According to HSE06, Cs2CdGe4 [Fddd] has a computed least direct gap of 1.88 eV and a computed band gap with spin-orbit coupling of 1.43 eV. At the r²SCAN+U level, Li2CuFeO4 [P2/c] shows a bulk modulus of 111 GPa.